{"formula": "Ti6GaN (titanium gallium nitride)", "sg": "R-3, no. 148", "xc": "DFT (r2SCAN)", "net magnetization [μB per atom]": 0.00}
{"formula": "BiAl(BO3)2", "sg": "C2", "xc": "DFT (r2SCAN)", "energy offset between the first and second valence bands [eV]": 0.29}